Relaxed structures from a DFT study of a Si vacancy near the interface of pseudomorphic Si0.5Ge0.5 on Si(001)

They can include metastable forms and reference structures, such as a clean host or a free molecule. Learned potentials proposed many of the starting structures, and made any amorphous part.

A periodic cell (Ge120Si359, charge -1, net moment 1 μB), relaxed in HSE06:
479
Lattice="12.174 12.174 0 -12.174 12.174 0 0 0 33.1968" pbc="T T T"
Si -5.518 16.416 0.641
Si -0.581 1.805 0.662
Ge -1.838 5.466 0.656
Ge 1.827 6.661 0.71
Si -6.72 7.961 0.674
Si 5.458 7.958 0.677
Ge -3.072 9.158 0.686
Ge 9.113 9.156 0.689
Ge 0.619 10.304 0.696
Si -7.915 11.562 0.71
Si 4.262 11.566 0.723
Ge -4.277 12.764 0.669
Ge 7.91 12.761 0.679
Si -0.59 13.988 0.665
Si -9.136 15.179 0.715
Si 3.036 15.191 0.724
Si 6.665 16.435 0.66
Ge -1.838 17.638 0.652
Ge 1.825 18.836 0.704
Ge 0.625 22.475 0.687
Ge -6.106 6.108 2.041
Ge 6.064 6.092 2.03
Ge -1.18 3.62 2.086
Si 2.409 4.802 2.099
Ge -2.395 7.315 2.119
Si 1.223 8.489 2.119
Si -7.286 9.759 2.085
Si 4.889 9.756 2.089
Si -3.704 10.959 2.112
Si 8.476 10.954 2.118
Ge -12.149 12.185 2.104
Ge 0.019 12.192 2.105
Si -8.526 13.371 2.1
Si 3.647 13.377 2.106
Ge -4.934 14.618 2.094
Ge 7.247 14.621 2.096
Ge -1.183 15.798 2.09
Si 2.407 16.985 2.104
Ge -2.392 19.484 2.119
Si 1.224 20.663 2.115
Si 0.622 4.252 3.512
Ge 4.223 5.468 3.49
Ge -4.282 6.729 3.52
Si -0.543 7.875 3.513
Ge -9.122 9.147 3.502
Ge 3.052 9.147 3.504
Si -5.499 10.362 3.502
Si 6.677 10.359 3.504
Ge -1.865 11.554 3.5
Ge 10.314 11.552 3.502
Si -10.312 12.784 3.509
Si 1.859 12.787 3.51
Si -6.737 13.958 3.509
Si 5.441 13.96 3.51
Ge -3.055 15.212 3.512
Ge 9.123 15.213 3.514
Si 0.621 16.429 3.515
Ge 4.224 17.647 3.493
Ge -4.285 18.895 3.511
Si -0.542 20.048 3.512
Ge 1.22 2.424 4.939
Si 0.021 6.061 4.881
Si 3.643 7.301 4.894
Si -4.893 8.565 4.89
Si 7.279 8.557 4.886
Ge -1.185 9.699 4.901
Si -9.709 11.003 4.901
Si 2.464 11.005 4.901
Si -6.098 12.169 4.894
Si 6.077 12.169 4.894
Ge 1.22 14.601 4.941
Ge -7.317 15.788 4.938
Ge 4.86 15.791 4.938
Si 0.021 18.236 4.883
Si 3.644 19.478 4.896
Ge -1.184 21.87 4.902
Ge -3.681 4.872 4.96
Ge -2.456 13.384 4.987
Ge 9.72 13.383 4.988
Ge -3.683 17.044 4.958
Ge -1.782 5.477 6.346
Ge 1.84 6.659 6.31
Ge -6.703 7.905 6.288
Ge 5.47 7.902 6.286
Ge -3.057 9.091 6.321
Ge 0.642 10.423 6.333
Si -7.91 11.599 6.275
Si 4.264 11.599 6.274
Si -4.332 12.791 6.326
Si 7.842 12.791 6.326
Ge -1.784 17.651 6.344
Ge 1.841 18.835 6.31
Ge -3.059 21.26 6.317
Ge 0.642 22.596 6.333
Si -0.602 1.815 6.375
Si 3.033 3.056 6.365
Si -0.603 13.99 6.374
Si 3.035 15.231 6.364
Si -5.493 16.391 6.352
Si 6.683 16.393 6.353
Si -1.183 3.626 7.726
Si 2.463 4.851 7.749
Ge 1.201 8.526 7.737
Ge -7.322 9.782 7.701
Ge 4.85 9.78 7.698
Ge -3.625 10.991 7.723
Ge 8.547 10.988 7.721
Ge -8.518 13.391 7.746
Ge 3.657 13.392 7.745
Si -4.915 14.589 7.716
Si 7.259 14.589 7.717
Si -1.183 15.801 7.725
Si 2.464 17.026 7.748
Ge 1.201 20.7 7.737
Si 0.006 0.042 7.787
Si -2.456 7.281 7.758
Si 0.007 12.217 7.787
Ge -6.093 18.225 7.752
Ge 6.083 18.228 7.754
Si -2.457 19.452 7.757
Si -4.252 6.7 9.129
Si -1.793 11.554 9.144
Si 10.379 11.551 9.143
Ge -3.047 15.192 9.079
Ge 9.126 15.192 9.08
Si -4.254 18.87 9.126
Ge 0.629 4.241 9.161
Si 4.245 5.444 9.155
Ge -0.65 7.908 9.186
Ge -9.14 9.157 9.182
Ge 3.034 9.157 9.183
Ge -5.474 10.376 9.155
Ge 6.698 10.373 9.154
Si -10.357 12.799 9.165
Si 1.819 12.8 9.165
Si -6.69 14.044 9.15
Si 5.483 14.044 9.15
Ge 0.629 16.416 9.159
Si 4.245 17.621 9.155
Ge -0.65 20.08 9.183
Ge -3.658 4.875 10.522
Si -9.772 11.005 10.541
Si 2.404 11.007 10.542
Si -7.338 15.819 10.542
Si 4.834 15.82 10.541
Ge -3.657 17.048 10.522
Si 1.268 2.42 10.579
Si 0.037 6.081 10.567
Ge 3.664 7.267 10.587
Ge -4.856 8.507 10.574
Ge 7.315 8.501 10.57
Si -1.258 9.762 10.56
Ge -6.062 12.245 10.585
Ge 6.109 12.244 10.583
Ge -2.434 13.363 10.558
Ge 9.737 13.36 10.556
Si 1.269 14.596 10.578
Si 0.038 18.256 10.566
Ge 3.663 19.443 10.587
Si -1.26 21.932 10.557
Ge 0.587 10.376 11.945
Ge 0.586 22.545 11.943
Ge -0.57 1.811 11.979
Si 3.056 3.053 11.966
Ge -1.801 5.501 11.954
Si 1.824 6.641 11.974
Si -6.68 7.891 11.978
Si 5.495 7.887 11.98
Si -3.045 9.202 11.973
Si 9.126 9.192 11.967
Ge -7.958 11.611 11.959
Ge 4.216 11.613 11.963
Si -4.234 12.804 12.023
Si 7.937 12.8 12.021
Ge -0.568 13.991 11.979
Si 3.053 15.233 11.967
Ge -5.504 16.4 11.966
Ge 6.667 16.402 11.963
Ge -1.8 17.675 11.953
Si 1.823 18.817 11.975
Ge 1.223 8.492 13.345
Ge 1.222 20.666 13.35
Ge -1.214 3.662 13.42
Si 2.441 4.853 13.37
Ge 6.065 6.082 13.429
Ge -2.48 7.354 13.375
Ge -7.283 9.737 13.351
Ge 4.895 9.734 13.351
Si -3.604 11.001 13.379
Si 8.565 10.989 13.368
Si -0.012 12.166 13.4
Si -8.523 13.441 13.364
Si 3.648 13.446 13.365
Si -4.833 14.607 13.395
Si 7.333 14.605 13.39
Ge -1.209 15.841 13.423
Si 2.437 17.032 13.374
Ge 6.059 18.259 13.424
Ge -2.477 19.525 13.376
Si -0.013 24.332 13.398
Si -3.074 3.073 14.792
Si 0.645 4.28 14.768
Si 4.216 5.454 14.809
Si -4.265 6.675 14.804
Ge -0.627 7.962 14.814
Ge 3.068 9.084 14.804
Ge -5.435 10.392 14.785
Ge 6.743 10.385 14.787
Si -1.808 11.588 14.786
Si 10.361 11.563 14.772
Ge -10.342 12.796 14.757
Ge 1.828 12.809 14.762
Ge -6.688 14.014 14.79
Ge 5.479 14.021 14.793
Si -3.066 15.255 14.799
Si 0.643 16.465 14.778
Si 4.212 17.638 14.809
Si -4.257 18.846 14.811
Ge -0.627 20.132 14.821
Ge 3.067 21.259 14.808
Ge 1.225 2.474 16.206
Si -3.66 4.875 16.18
Ge 0.022 6.078 16.198
Si 3.663 7.256 16.208
Ge -4.858 8.505 16.21
Ge 7.333 8.502 16.218
Si -1.225 9.804 16.201
Ge -9.726 10.958 16.222
Ge 2.445 10.962 16.211
Si -6.083 12.191 16.216
Si 6.085 12.189 16.207
Ge -2.426 13.432 16.202
Ge 9.727 13.4 16.173
Ge 1.227 14.663 16.218
Si -7.306 15.849 16.197
Si 4.86 15.863 16.198
Si -3.645 17.053 16.195
Ge 0.019 18.258 16.219
Si 3.655 19.434 16.217
Si -1.221 21.971 16.21
Si -0.613 1.834 17.591
Si -1.842 5.461 17.561
Si 1.855 6.706 17.596
Si -6.721 7.907 17.59
Si 5.462 7.901 17.582
Si -3.012 9.154 17.581
Si 0.584 10.376 17.587
Si -7.878 11.579 17.599
Si 4.289 11.584 17.589
Si -4.274 12.795 17.583
Si 7.889 12.784 17.578
Si -0.598 14.068 17.64
Si -9.092 15.227 17.595
Si 3.076 15.258 17.607
Si -5.476 16.453 17.552
Si 6.687 16.463 17.555
Si -1.84 17.654 17.599
Si 1.852 18.891 17.616
Si -2.999 21.324 17.606
Si 0.589 22.534 17.599
Si -1.226 3.656 18.938
Si 2.452 4.874 18.948
Si -2.41 7.305 18.912
Si 1.218 8.541 18.93
Si 4.869 9.742 18.932
Si -3.648 10.971 18.936
Si 8.52 10.971 18.944
Si 0.002 12.208 18.949
Si 3.665 13.412 18.941
Si -4.864 14.633 18.931
Si 7.295 14.629 18.916
Si -6.076 18.263 18.94
Si -0.004 0.013 18.953
Si -6.09 6.098 18.951
Si -7.311 9.74 18.953
Si -8.518 13.39 18.961
Si -1.184 15.904 19.027
Si 2.448 17.074 18.985
Si -2.394 19.491 18.969
Si 1.222 20.715 18.966
Si 0.613 4.258 20.288
Si 4.274 5.484 20.305
Si -4.234 6.7 20.27
Si -0.597 7.91 20.29
Si -9.133 9.153 20.335
Si 3.039 9.154 20.293
Si -5.468 10.347 20.29
Si 6.692 10.349 20.293
Si -1.825 11.586 20.299
Si 10.342 11.578 20.307
Si -10.349 12.752 20.327
Si 1.83 12.823 20.3
Si -6.684 14.011 20.299
Si 5.485 14.019 20.298
Si -3.041 15.243 20.311
Si 9.119 15.224 20.286
Si 4.265 17.678 20.34
Si -4.249 18.886 20.296
Si 0.651 16.575 20.431
Si -0.581 20.116 20.362
Si 1.215 2.429 21.648
Si -3.647 4.877 21.642
Si 0.007 6.083 21.648
Si 3.65 7.317 21.647
Si -4.812 8.524 21.626
Si -1.201 9.749 21.64
Si -6.098 12.168 21.648
Si 6.087 12.184 21.646
Si 9.727 13.405 21.646
Si 7.299 8.53 21.654
Si -9.827 10.912 21.738
Si 2.437 10.985 21.651
Si -2.44 13.406 21.661
Si 1.222 14.653 21.67
Si -7.288 15.833 21.663
Si 4.877 15.838 21.666
Si -3.616 17.078 21.669
Si 3.675 19.515 21.711
Si -1.207 21.951 21.691
Si 0.134 18.46 21.89
Si -0.618 1.821 23
Si -1.821 5.476 23.003
Si 1.829 6.694 23.006
Si -6.616 7.912 22.975
Si 5.472 7.921 23.007
Si -3.015 9.135 23.003
Si 9.122 9.132 23.005
Si 0.615 10.36 23.005
Si -7.934 11.535 22.993
Si 4.26 11.589 23.009
Si -4.271 12.78 23.007
Si 7.911 12.781 23.008
Si -0.611 14.022 23.015
Si -9.126 15.207 23.004
Si 3.045 15.262 23.023
Si 6.711 16.436 23.011
Si -5.457 16.452 23.015
Si -1.791 17.711 23.045
Si 0.571 22.352 23.179
Si 2.017 19.201 23.386
Si -7.328 9.682 24.324
Si 12.142 12.14 24.322
Si -1.22 3.645 24.358
Si 2.434 4.859 24.36
Si -6.072 6.081 24.366
Si 6.084 6.095 24.369
Si -2.425 7.301 24.361
Si 1.217 8.524 24.359
Si 4.863 9.751 24.361
Si -3.67 10.945 24.357
Si 8.515 10.955 24.365
Si -0.011 12.182 24.363
Si -8.532 13.365 24.351
Si 3.645 13.416 24.369
Si -4.868 14.61 24.365
Si 7.307 14.604 24.365
Si -1.205 15.853 24.374
Si 2.467 17.099 24.398
Si -2.424 19.519 24.402
Si 2.888 20.957 25.331
Si -0.494 20.22 25.547
Si 0.61 4.235 25.714
Si 4.256 5.47 25.717
Si -4.248 6.686 25.72
Si -0.603 7.903 25.722
Si 3.039 9.134 25.716
Si -5.51 10.317 25.701
Si 6.691 10.338 25.72
Si -1.841 11.558 25.717
Si 10.337 11.569 25.723
Si -10.375 12.721 25.674
Si 1.816 12.798 25.72
Si -6.706 13.986 25.704
Si 5.486 13.979 25.723
Si -3.038 15.22 25.719
Si 9.132 15.211 25.723
Si 0.62 16.478 25.729
Si -4.262 18.876 25.724
Si 4.309 17.59 25.752
Si -9.822 10.733 26.831
Si -6.116 12.143 27.049
Si -0.015 18.364 26.992
Si 3.634 19.443 27.006
Si -1.246 21.879 27.034
Si 1.219 2.387 27.054
Si -3.65 4.858 27.081
Si 0.003 6.067 27.075
Si 3.641 7.298 27.07
Si -4.876 8.509 27.067
Si 7.288 8.512 27.081
Si -1.223 9.732 27.076
Si 2.428 10.963 27.07
Si 6.085 12.156 27.078
Si -2.447 13.385 27.076
Si 9.729 13.386 27.081
Si 1.209 14.63 27.073
Si -7.308 15.81 27.068
Si 4.897 15.779 27.103
Si -3.654 17.044 27.075
Si -7.999 11.447 28.286
Si -0.606 1.81 28.425
Si -1.824 5.464 28.437
Si 1.823 6.685 28.434
Si -6.724 7.893 28.387
Si 5.462 7.899 28.43
Si -3.054 9.122 28.431
Si 9.117 9.126 28.424
Si 0.606 10.348 28.428
Si 4.253 11.56 28.433
Si -4.289 12.763 28.417
Si 7.904 12.774 28.439
Si -0.613 14 28.43
Si -9.138 15.189 28.414
Si 3.042 15.21 28.438
Si -5.482 16.42 28.428
Si -1.807 17.676 28.394
Si 1.814 18.864 28.391
Si 0.597 22.484 28.358
Si 6.709 16.411 28.452
Si -7.329 9.714 29.738
Si -8.555 13.306 29.703
Si 0.022 24.315 29.749
Si -1.211 3.634 29.791
Si 2.437 4.849 29.781
Si -2.45 7.292 29.787
Si 1.213 8.521 29.787
Si 4.859 9.726 29.782
Si 8.513 10.948 29.791
Si -3.665 10.952 29.786
Si 0.005 12.175 29.789
Si 3.644 13.383 29.795
Si -4.888 14.584 29.784
Si 7.302 14.587 29.813
Si -1.221 15.838 29.769
Si 2.425 17.05 29.772
Si -6.101 18.243 29.785
Si 6.061 18.249 29.77
Si -2.45 19.471 29.776
Si 1.213 20.691 29.755
Si 0.619 4.241 31.145
Si -4.291 6.686 31.135
Si -0.62 7.91 31.134
Si 3.042 9.123 31.15
Si -5.513 10.335 31.115
Si 6.678 10.342 31.142
Si -1.827 11.567 31.134
Si 10.364 11.555 31.117
Si -10.343 12.754 31.134
Si -6.741 13.951 31.103
Si -3.05 15.206 31.128
Si 0.612 16.421 31.136
Si 4.246 17.647 31.15
Si -4.279 18.86 31.14
Si -0.614 20.083 31.118
Si 3.036 21.294 31.125
Si 4.253 5.461 31.154
Si 1.83 12.77 31.165
Si 5.459 13.994 31.163
Si 9.137 15.196 31.153
Si 1.238 2.413 32.506
Si -3.697 4.846 32.486
Si 0.003 6.081 32.472
Si 3.663 7.303 32.508
Si -4.912 8.516 32.486
Si 7.273 8.513 32.497
Si -1.226 9.741 32.483
Si -9.704 10.943 32.504
Si 2.468 10.948 32.522
Si -6.131 12.147 32.486
Si 6.05 12.155 32.507
Si -2.412 13.394 32.498
Si 9.778 13.375 32.499
Si 1.23 14.605 32.518
Si -7.344 15.781 32.495
Si 4.835 15.818 32.524
Si -3.698 17.017 32.483
Si -0.001 18.258 32.465
Si 3.659 19.487 32.501
Si -1.219 21.907 32.476

A periodic cell (Ge120Si359, charge -2), relaxed in HSE06:
479
Lattice="12.174 12.174 0 -12.174 12.174 0 0 0 33.1968" pbc="T T T"
Ge -1.862 5.475 0.64
Si -5.526 16.419 0.644
Si -0.593 1.817 0.664
Ge 1.814 6.667 0.704
Si -6.731 7.966 0.67
Si 5.449 7.964 0.68
Ge -3.09 9.158 0.675
Ge 9.104 9.16 0.693
Ge 0.608 10.305 0.688
Si -7.925 11.567 0.709
Si 4.253 11.57 0.722
Ge -4.295 12.755 0.665
Ge 7.895 12.769 0.687
Si -0.601 13.983 0.665
Si -9.143 15.191 0.72
Si 3.03 15.192 0.723
Si 6.656 16.44 0.66
Ge -1.846 17.637 0.652
Ge 1.819 18.839 0.702
Ge 0.616 22.481 0.687
Ge -6.115 6.113 2.039
Ge 6.058 6.097 2.032
Ge 0.017 0.018 2.102
Ge -1.195 3.633 2.079
Si 2.401 4.813 2.099
Ge -2.406 7.32 2.112
Si 1.214 8.494 2.116
Si -7.294 9.763 2.083
Si 4.883 9.762 2.091
Si -3.716 10.956 2.11
Si 8.468 10.959 2.12
Ge 0.012 12.19 2.104
Si -8.533 13.376 2.099
Si 3.641 13.381 2.106
Ge -4.942 14.615 2.091
Ge 7.237 14.629 2.102
Ge -1.189 15.797 2.089
Si 2.401 16.987 2.102
Ge -2.399 19.485 2.118
Si 1.216 20.666 2.114
Si 0.611 4.259 3.507
Ge 4.217 5.473 3.49
Ge -4.289 6.731 3.518
Si -0.552 7.877 3.508
Ge -9.128 9.149 3.5
Ge 3.045 9.15 3.503
Si -5.507 10.361 3.503
Si 6.671 10.362 3.506
Ge -1.874 11.552 3.497
Ge 10.309 11.555 3.502
Si -10.319 12.788 3.507
Si 1.853 12.788 3.509
Si -6.743 13.96 3.509
Si 5.433 13.964 3.513
Ge -3.062 15.21 3.509
Ge 9.117 15.217 3.515
Si 0.616 16.428 3.513
Ge 4.218 17.649 3.492
Ge -4.29 18.896 3.513
Si -0.547 20.048 3.51
Ge 1.215 2.43 4.935
Si 0.016 6.065 4.879
Si 3.639 7.305 4.894
Si -4.898 8.565 4.89
Si 7.276 8.56 4.886
Ge -1.19 9.7 4.9
Si -9.713 11.006 4.899
Si 2.46 11.007 4.901
Si -6.102 12.17 4.893
Si 6.073 12.172 4.895
Ge 1.216 14.602 4.94
Ge -7.321 15.79 4.936
Ge 4.854 15.794 4.94
Si 0.018 18.237 4.881
Si 3.639 19.48 4.895
Ge -1.187 21.872 4.9
Ge -3.686 4.875 4.96
Ge -2.46 13.383 4.985
Ge 9.717 13.387 4.988
Ge -3.687 17.043 4.957
Ge -1.785 5.478 6.345
Ge 1.837 6.661 6.308
Ge -6.707 7.904 6.288
Ge 5.467 7.903 6.286
Ge -3.061 9.09 6.321
Ge 0.638 10.423 6.331
Si -7.913 11.599 6.274
Si 4.261 11.6 6.274
Si -4.335 12.791 6.325
Si 7.841 12.792 6.325
Ge -1.786 17.649 6.343
Ge 1.838 18.834 6.309
Ge -3.06 21.261 6.316
Ge 0.64 22.596 6.331
Si -0.603 1.816 6.374
Si 3.029 3.058 6.362
Si -0.606 13.988 6.373
Si 3.03 15.231 6.365
Si -5.496 16.39 6.351
Si 6.679 16.393 6.353
Si -1.183 3.627 7.725
Si 2.463 4.852 7.747
Ge 1.201 8.526 7.736
Ge -7.323 9.782 7.7
Ge 4.851 9.781 7.699
Ge -3.626 10.991 7.723
Ge 8.549 10.989 7.719
Ge -8.518 13.393 7.744
Ge 3.656 13.392 7.746
Si -4.916 14.589 7.716
Si 7.259 14.589 7.716
Si -1.183 15.8 7.725
Si 2.463 17.026 7.749
Ge 1.201 20.7 7.736
Si 0.007 0.043 7.785
Si -2.457 7.28 7.758
Si 0.006 12.217 7.787
Ge -6.093 18.225 7.752
Ge 6.081 18.227 7.755
Si -2.456 19.452 7.755
Si -4.252 6.696 9.129
Si 10.382 11.55 9.141
Si -1.792 11.552 9.144
Si -6.689 14.044 9.15
Ge -3.046 15.19 9.079
Ge 9.128 15.19 9.079
Si -4.252 18.869 9.125
Ge 0.631 4.24 9.16
Si 4.246 5.444 9.154
Ge -0.649 7.905 9.185
Ge -9.139 9.156 9.182
Ge 3.035 9.155 9.183
Ge -5.474 10.375 9.155
Ge 6.701 10.373 9.152
Si -10.354 12.798 9.164
Si 1.82 12.797 9.165
Si 5.485 14.043 9.15
Ge 0.631 16.413 9.162
Si 4.245 17.618 9.156
Ge -0.649 20.078 9.183
Ge -3.655 4.872 10.522
Si -9.768 11.005 10.541
Si 2.408 11.004 10.542
Si -7.335 15.819 10.543
Si 4.837 15.817 10.542
Ge -3.653 17.048 10.522
Si 1.273 2.419 10.578
Si 0.042 6.08 10.567
Ge 3.668 7.266 10.588
Ge -4.854 8.504 10.572
Ge 7.321 8.501 10.568
Si -1.255 9.759 10.558
Ge -6.06 12.245 10.585
Ge 6.114 12.242 10.583
Ge -2.43 13.361 10.558
Ge 9.743 13.358 10.555
Si 1.275 14.592 10.582
Si 0.042 18.254 10.567
Ge 3.666 19.441 10.587
Si -1.255 21.931 10.556
Ge 0.591 10.369 11.944
Ge 0.591 22.542 11.943
Ge -0.563 1.807 11.977
Ge -1.796 5.496 11.953
Si 1.829 6.638 11.974
Si -6.676 7.888 11.978
Si 5.502 7.887 11.978
Si -3.042 9.196 11.969
Si 9.132 9.19 11.966
Ge -7.954 11.61 11.96
Ge 4.222 11.608 11.963
Si -4.229 12.802 12.022
Si 7.944 12.796 12.019
Ge -0.562 13.985 11.982
Si -9.114 15.227 11.967
Si 3.062 15.225 11.972
Ge -5.499 16.4 11.965
Ge 6.671 16.397 11.963
Ge -1.795 17.672 11.954
Si 1.828 18.813 11.976
Ge 1.23 8.488 13.348
Ge -1.204 3.658 13.419
Si 2.447 4.852 13.373
Ge 6.075 6.085 13.428
Ge -2.473 7.349 13.372
Ge -7.276 9.734 13.352
Ge 4.904 9.732 13.354
Si -3.599 10.994 13.373
Si 8.574 10.986 13.368
Si -0.004 12.158 13.4
Si -8.516 13.441 13.365
Si 3.663 13.437 13.371
Si -4.826 14.607 13.394
Si 7.343 14.6 13.388
Ge -1.203 15.837 13.423
Si 2.445 17.026 13.374
Ge 6.066 18.255 13.422
Ge -2.469 19.525 13.376
Ge 1.23 20.662 13.35
Si -0.005 24.33 13.398
Si -3.063 3.066 14.789
Si 0.652 4.277 14.772
Si 4.227 5.459 14.806
Si -4.256 6.67 14.801
Ge -0.621 7.955 14.814
Ge 3.077 9.079 14.805
Ge -5.426 10.389 14.785
Ge 6.756 10.38 14.791
Si -1.803 11.575 14.78
Si 10.37 11.56 14.773
Ge -10.334 12.794 14.758
Ge 1.84 12.795 14.761
Ge -6.68 14.014 14.791
Ge 5.5 14.004 14.8
Si -3.059 15.252 14.801
Si 0.651 16.457 14.778
Si 4.222 17.629 14.808
Si -4.246 18.847 14.812
Ge -0.618 20.128 14.821
Ge 3.076 21.254 14.809
Ge 1.234 2.472 16.209
Si -3.646 4.868 16.174
Ge 0.027 6.075 16.204
Si 3.675 7.255 16.214
Ge -4.847 8.5 16.207
Ge 7.348 8.501 16.225
Si -1.216 9.796 16.201
Ge -9.716 10.956 16.221
Ge 2.463 10.954 16.219
Si -6.074 12.189 16.215
Si 6.116 12.176 16.227
Ge -2.426 13.415 16.191
Ge 9.738 13.396 16.174
Ge 1.234 14.648 16.21
Si 4.876 15.85 16.192
Si -7.29 15.858 16.192
Si -3.631 17.055 16.196
Ge 0.031 18.252 16.217
Si 3.668 19.426 16.215
Si -1.21 21.968 16.211
Si 6.707 16.446 17.546
Si -0.608 1.834 17.594
Si -1.839 5.461 17.568
Si 1.864 6.705 17.598
Si -6.706 7.898 17.585
Si 5.477 7.897 17.588
Si -3.004 9.15 17.584
Si 0.595 10.363 17.586
Si -7.867 11.577 17.597
Si 4.312 11.57 17.599
Si -4.268 12.792 17.587
Si 7.928 12.763 17.608
Si -0.597 14.041 17.62
Si -9.076 15.24 17.585
Si 3.09 15.236 17.592
Si -5.461 16.458 17.554
Si -1.825 17.65 17.602
Si 1.865 18.881 17.612
Si -2.982 21.319 17.614
Si 0.6 22.531 17.599
Si -1.219 3.656 18.943
Si -6.071 6.079 18.934
Si -2.412 7.304 18.924
Si 1.23 8.535 18.939
Si -7.298 9.733 18.945
Si -3.646 10.965 18.939
Si 0.007 12.191 18.944
Si -8.492 13.409 18.941
Si 3.679 13.398 18.941
Si -4.851 14.638 18.933
Si 7.312 14.618 18.921
Si -6.056 18.265 18.949
Si 0.012 0.015 18.952
Si 2.464 4.878 18.951
Si 4.901 9.734 18.95
Si 8.583 10.952 18.991
Si -1.184 15.868 18.998
Si 2.461 17.047 18.96
Si -2.37 19.493 18.978
Si 1.239 20.71 18.959
Si -3.044 3.042 20.296
Si 0.621 4.267 20.291
Si 4.29 5.485 20.309
Si -4.244 6.701 20.283
Si -0.595 7.912 20.295
Si -9.116 9.145 20.325
Si 3.06 9.144 20.299
Si -5.466 10.345 20.295
Si 6.736 10.336 20.317
Si -1.822 11.581 20.299
Si -10.327 12.796 20.288
Si 1.839 12.796 20.292
Si -6.669 14.02 20.299
Si 5.5 14.006 20.301
Si -3.028 15.241 20.317
Si 4.283 17.654 20.304
Si -4.222 18.883 20.306
Si 10.425 11.538 20.378
Si 0.651 16.508 20.374
Si -0.546 20.098 20.37
Si 1.228 2.444 21.648
Si -3.649 4.873 21.649
Si -4.86 8.517 21.649
Si -1.217 9.744 21.648
Si -6.077 12.181 21.645
Si 0.015 6.09 21.655
Si 3.681 7.317 21.659
Si 7.373 8.527 21.687
Si -9.74 10.986 21.666
Si 2.443 10.969 21.655
Si 6.106 12.173 21.654
Si -2.431 13.4 21.664
Si 9.75 13.395 21.658
Si 1.228 14.617 21.655
Si -7.278 15.838 21.67
Si 4.88 15.824 21.66
Si -3.598 17.077 21.684
Si 3.666 19.465 21.665
Si 0.141 18.359 21.805
Si -1.047 21.912 21.796
Si -0.603 1.836 23.008
Si -1.822 5.485 23.007
Si 1.845 6.702 23.009
Si -6.695 7.938 22.995
Si 5.519 7.918 23.017
Si -3.047 9.136 23.004
Si 0.608 10.355 23.005
Si -7.897 11.552 22.991
Si 4.273 11.567 23.01
Si -4.262 12.78 23.008
Si 7.928 12.778 23.019
Si -0.603 14.012 23.014
Si -9.117 15.217 23.011
Si 3.048 15.215 23.012
Si 6.699 16.445 23.017
Si -5.442 16.452 23.02
Si -1.757 17.702 23.046
Si -2.953 21.303 23.047
Si 1.962 19.073 23.248
Si 0.836 22.442 23.243
Si -7.618 9.638 24.34
Si -12.157 12.184 24.347
Si -1.212 3.661 24.364
Si 2.457 4.876 24.365
Si -2.448 7.306 24.363
Si 1.214 8.526 24.362
Si 4.883 9.74 24.366
Si -3.754 10.924 24.365
Si 8.549 10.955 24.378
Si -0.038 12.168 24.366
Si -8.538 13.372 24.355
Si 3.644 13.386 24.364
Si -4.869 14.607 24.368
Si 7.305 14.608 24.365
Si -1.201 15.84 24.379
Si 2.453 17.05 24.351
Si -6.021 18.282 24.384
Si 6.056 18.27 24.36
Si -2.239 19.541 24.442
Si 2.131 21.002 25.04
Si -5.674 10.283 25.644
Si -3.041 3.042 25.724
Si 0.616 4.274 25.72
Si 4.295 5.485 25.718
Si -4.287 6.694 25.711
Si -0.621 7.918 25.717
Si 3.045 9.132 25.715
Si 6.71 10.343 25.723
Si -1.895 11.547 25.706
Si 10.377 11.559 25.732
Si -10.367 12.782 25.732
Si 1.802 12.782 25.717
Si -6.712 13.989 25.706
Si 5.473 13.993 25.721
Si -3.041 15.217 25.72
Si 0.623 16.462 25.729
Si 4.24 17.643 25.738
Si -4.157 18.899 25.724
Si -0.296 20.194 25.746
Si -9.873 10.758 26.83
Si 3.42 19.56 26.835
Si -4.959 8.52 27.039
Si -6.157 12.124 27.035
Si 1.212 2.444 27.072
Si -3.67 4.868 27.071
Si -0.012 6.093 27.076
Si 3.646 7.3 27.071
Si 7.309 8.514 27.082
Si -1.259 9.737 27.071
Si 2.419 10.956 27.069
Si 6.083 12.166 27.074
Si -2.467 13.377 27.075
Si 9.74 13.384 27.078
Si 1.202 14.616 27.072
Si -7.31 15.814 27.07
Si 4.863 15.816 27.076
Si -3.653 17.04 27.083
Si -0.017 18.282 27.096
Si -1.219 21.891 27.095
Si -6.871 7.906 28.278
Si -8.052 11.465 28.278
Si -0.611 1.831 28.436
Si 3.033 3.04 28.428
Si -1.844 5.478 28.429
Si 1.818 6.695 28.432
Si 5.472 7.9 28.425
Si -3.114 9.125 28.403
Si 9.118 9.134 28.442
Si 0.584 10.347 28.42
Si 4.248 11.561 28.428
Si -4.321 12.753 28.399
Si 7.904 12.783 28.434
Si -0.627 13.991 28.426
Si 3.033 15.213 28.435
Si -5.488 16.423 28.428
Si 6.678 16.428 28.435
Si -1.835 17.643 28.44
Si 1.826 18.852 28.421
Si 0.6 22.547 28.414
Si -7.365 9.716 29.702
Si -8.568 13.319 29.707
Si 5.997 18.288 29.708
Si 0 0.003 29.793
Si -1.229 3.652 29.791
Si 2.43 4.867 29.789
Si 6.069 6.072 29.787
Si -2.484 7.307 29.769
Si 1.199 8.527 29.783
Si 4.857 9.727 29.776
Si -3.69 10.952 29.776
Si 8.506 10.96 29.799
Si -0.007 12.172 29.787
Si 3.637 13.385 29.789
Si -4.903 14.578 29.777
Si 7.287 14.603 29.798
Si -1.234 15.812 29.793
Si 2.423 17.041 29.792
Si -2.457 19.471 29.792
Si 1.2 20.701 29.757
Si 0.607 4.253 31.145
Si -4.342 6.702 31.095
Si -0.645 7.916 31.12
Si 3.034 9.127 31.143
Si -5.546 10.332 31.091
Si 6.67 10.347 31.145
Si -1.846 11.564 31.124
Si 10.343 11.576 31.14
Si -6.756 13.96 31.103
Si -3.069 15.19 31.135
Si 9.117 15.211 31.148
Si 0.604 16.416 31.144
Si -4.288 18.862 31.148
Si -0.619 20.091 31.125
Si 3.024 21.3 31.123
Si 4.248 5.472 31.159
Si -10.35 12.777 31.15
Si 1.821 12.772 31.16
Si 5.453 13.998 31.158
Si 4.243 17.648 31.151
Si 1.229 2.431 32.516
Si -3.729 4.867 32.463
Si -0.015 6.092 32.465
Si 3.655 7.313 32.509
Si -4.933 8.523 32.471
Si 7.263 8.517 32.501
Si -1.24 9.743 32.477
Si -9.714 10.949 32.504
Si 2.46 10.951 32.517
Si -6.148 12.145 32.473
Si 6.04 12.161 32.507
Si -2.426 13.383 32.502
Si 9.754 13.395 32.51
Si 1.221 14.601 32.523
Si -7.352 15.789 32.498
Si 4.832 15.821 32.524
Si -3.707 17.012 32.484
Si -0.009 18.26 32.466
Si 3.649 19.492 32.496
Si -1.23 21.916 32.48
